Simulation summary

1. tetramanganese nitride (Pm-3m), (110) in-plane biaxial strain of +3%, no out-of-plane cell relaxation: SevenNet-l3i5 (machine-learned potential) energy relative to the unstrained cell 26.88 meV/atom, mean in-plane stress, positive in tension 10.71 GPa
2. GaSc2N3 (Cmcm), -1.5% biaxial strain parallel to (100): r²SCAN energy relative to the unstrained cell 4.822 meV/atom, mean in-plane stress, positive in tension -3.917 GPa
3. Al5GaN5As (P1), +2.4% biaxial strain parallel to (001): GGA-PBEsol energy relative to the unstrained cell 11.58 meV/atom, mean in-plane stress, positive in tension 6.191 GPa
4. ordered In0.75Ga0.25As0.25Sb0.75 (R3m), -1.6% biaxial strain parallel to (10-10): GGA-PBEsol energy relative to the unstrained cell 4.508 meV/atom, mean in-plane stress, positive in tension -1.440 GPa
5. W6Cu7 (R-3m), uniaxially strained by +3% along [1-100]: EAM (force field) energy relative to the unstrained cell 10.05 meV/atom, uniaxial stress, positive in tension 7.778 GPa
6. zirconium pentatelluride (Cmcm), uniaxially strained by -1.5% along [001]: LDA energy relative to the unstrained cell 1.619 meV/atom, uniaxial stress, positive in tension -1.108 GPa
7. rock salt tin(II) selenide (Fm-3m), +2.25% biaxial strain parallel to (111): CHGNet 0.3.0 (machine-learned potential) energy relative to the unstrained cell 0.598 meV/atom, mean in-plane stress, positive in tension 0.118 GPa
8. ordered Cs0.5K0.5CuC2 (P4/mmm), (001) in-plane biaxial strain of +1.5%, no out-of-plane cell relaxation: GGA-PBEsol energy relative to the unstrained cell 1.141 meV/atom, mean in-plane stress, positive in tension 0.568 GPa
9. MnP-type nickel monosilicide (Pnma), shear strain of +6.75% between the [001] and [010] directions: MACE-MPA-0 (machine-learned potential) energy relative to the unstrained cell 18.27 meV/atom, shear stress 7.065 GPa
10. SrMg2Ag4 (I4/mmm), uniaxial [110] strain of +3%, laterally clamped: GGA-PBEsol energy relative to the unstrained cell 5.629 meV/atom, uniaxial stress, positive in tension 2.860 GPa
11. C2N2S2Se (Pnma), +2.4% biaxial strain in the (001) plane: MACE-MPA-0+D3(BJ) (machine-learned potential) energy relative to the unstrained cell 1.768 meV/atom, mean in-plane stress, positive in tension 0.583 GPa
12. magnesium iron hexahydride (Fm-3m), shear strain of +2.25% between the [110] and [001] directions: r²SCAN energy relative to the unstrained cell 0.730 meV/atom, shear stress 1.453 GPa
13. wurtzite-stannite MgCu2SiSe4, +4.5% biaxial strain parallel to (010): MACE-MPA-0 (machine-learned potential) energy relative to the unstrained cell 23.02 meV/atom, mean in-plane stress, positive in tension 3.578 GPa
14. Sn3Ge12Si (R3m), +1.6% biaxial strain in the (0001) plane, other dimensions held: GGA-PBEsol energy relative to the unstrained cell 5.806 meV/atom, mean in-plane stress, positive in tension 2.255 GPa
15. r-TiAl2, -0.8% biaxial strain parallel to (100): EAM (force field) energy relative to the unstrained cell 1.220 meV/atom, mean in-plane stress, positive in tension -1.508 GPa
16. TiV3C3 (R3m), (0001) in-plane biaxial strain of +3%, no out-of-plane cell relaxation: CHGNet 0.3.0 (machine-learned potential) energy relative to the unstrained cell 28.52 meV/atom, mean in-plane stress, positive in tension 13.76 GPa
17. Ca4H6BrCl (C2/m), uniaxially strained by -3% along [010]: SevenNet-0 (machine-learned potential) energy relative to the unstrained cell 2.498 meV/atom, uniaxial stress, positive in tension -1.883 GPa
18. Cs2Rb2KCuSb2 (R-3m), (10-10) in-plane biaxial strain of +2%, no out-of-plane cell relaxation: r²SCAN energy relative to the unstrained cell 3.472 meV/atom, mean in-plane stress, positive in tension 0.686 GPa
19. pseudowollastonite-type strontium metasilicate, uniaxial [010] strain of +2.4%, laterally clamped: PET-OMat-S (machine-learned potential) energy relative to the unstrained cell 2.731 meV/atom, uniaxial stress, positive in tension 2.313 GPa
20. Pd12AuSn3 (P4/mmm), uniaxial [001] strain of +2%, laterally clamped: PET-OMat-S (machine-learned potential) energy relative to the unstrained cell 3.629 meV/atom, uniaxial stress, positive in tension 3.483 GPa
21. Hf4SnS3Se7 (P3m1), uniaxially strained by -1.6% along [1-100]: rev-vdW-DF2 energy relative to the unstrained cell 2.326 meV/atom, uniaxial stress, positive in tension -1.848 GPa
22. alpha-soda ash, (0001) in-plane biaxial strain of -1.5%, no out-of-plane cell relaxation: LDA energy relative to the unstrained cell 3.161 meV/atom, mean in-plane stress, positive in tension -3.075 GPa
23. α-elemental nitrogen (Pa-3), shear strain of +0.75% between the [001] and [110] directions: rev-vdW-DF2 energy relative to the unstrained cell 0.022 meV/atom, shear stress 0.017 GPa
24. rammelsbergite (nickel diarsenide), (001) in-plane biaxial strain of +2.25%, no out-of-plane cell relaxation: PET-OMat-S (machine-learned potential) energy relative to the unstrained cell 13.97 meV/atom, mean in-plane stress, positive in tension 5.539 GPa
25. ordered Hg0.5Zn0.5Se0.5Te0.5 (Pmn21), uniaxially strained by -0.5% along [100]: r²SCAN energy relative to the unstrained cell 0.118 meV/atom, uniaxial stress, positive in tension -0.236 GPa
26. Ru3Co2 (I4/mmm), uniaxially strained by -1.2% along [001]: GGA-PBEsol energy relative to the unstrained cell 1.609 meV/atom, uniaxial stress, positive in tension -3.193 GPa
27. Sn7S2Se2Te3 (C2/m), uniaxially strained by -1.5% along [100]: PET-OMAD-S (machine-learned potential) energy relative to the unstrained cell 1.436 meV/atom, uniaxial stress, positive in tension -1.084 GPa
28. ordered Rb0.5K0.5HSO3 (P1), uniaxially strained by -3% along [001]: r²SCAN energy relative to the unstrained cell 1.525 meV/atom, uniaxial stress, positive in tension -0.947 GPa
29. Sn6Ge5Si (P3m1), -2.4% biaxial strain parallel to (0001): r²SCAN (remark: doubtful) energy relative to the unstrained cell 12.71 meV/atom
30. Np3Se4 (I-43d), +2.4% uniaxial strain along [001]: MACE-MPA-0 (machine-learned potential) energy relative to the unstrained cell 5.214 meV/atom, uniaxial stress, positive in tension 2.867 GPa
31. TiCoGe (P-62m), uniaxially strained by -0.8% along [0001]: SevenNet-0 (machine-learned potential) energy relative to the unstrained cell 0.208 meV/atom, uniaxial stress, positive in tension -0.600 GPa
32. zeta′-Au5Sn, (11-20) in-plane biaxial strain of -4.5%, no out-of-plane cell relaxation: r²SCAN (remark: doubtful) energy relative to the unstrained cell 77.77 meV/atom